Simulation summary

K2Ca2SbBi [P4mm], Te_Bi defect, 1 in 4; HSE; calculated largest energy gap near the Fermi level: 1.654 eV; calculated gap between the highest occupied and lowest unoccupied levels: 0.000 eV
lutetium boride (LuB12) [Fm-3m], (001) surface, 3.7 Å film; rev-vdW-DF2; density of states N(E) averaged over approximately EF ± 0.2 eV: 0.345 states/eV per atom